Calculated properties

Within HSE06 + spin-orbit coupling, electrons in PbBrCl in Pnma is found to have a Seebeck coefficient at 600 K and a carrier concentration of 1e+18 cm⁻³ of -743 uV/K, a Seebeck coefficient at 600 K and a carrier concentration of 1e+19 cm⁻³ of -545 uV/K, a Seebeck coefficient at 600 K and a carrier concentration of 1e+20 cm⁻³ of -347 uV/K and a Seebeck coefficient at 600 K and a carrier concentration of 1e+21 cm⁻³ of -157 uV/K. Within HSE06 + spin-orbit coupling, electrons in cubic CsPbCl3 in Pm-3m is found to have a Seebeck coefficient at 600 K and a carrier concentration of 1e+18 cm⁻³ of -379 uV/K, a Seebeck coefficient at 600 K and a carrier concentration of 1e+19 cm⁻³ of -194 uV/K and a Seebeck coefficient at 600 K and a carrier concentration of 1e+20 cm⁻³ of -70 uV/K.